Calculated properties

Calculations on thermal ALD of ScSi on Sc/Si-terminated ScSi(010) (axes c < a < b) from Sc(MeCp)3, then Si2H6 (doses: 10 Pa for 2 s then 100 Pa for 10 s, with 5 s purges) with a mean-field microkinetic model on optB88-vdW//rev-vdW-DF2 (worse than guessing on published processes) (remark: this model missed its lab check; the model has no silicide that is richer in Si; growth from the precursor alone may be false; the precursor already loosens a ligand as it lands; the model has no sink for the precursor's carbon, so any that stays limits growth; no growth of ScSi, with solid SiC favoured; that may be false, as this functional puts deposition too far uphill) yield a net Sc gain per ALD cycle at a substrate temperature of 200 °C of 0.00 atoms/nm², a net Sc gain per ALD cycle at a substrate temperature of 300 °C of 0.00 atoms/nm² and a net Sc gain per ALD cycle at a substrate temperature of 400 °C of 0.00 atoms/nm².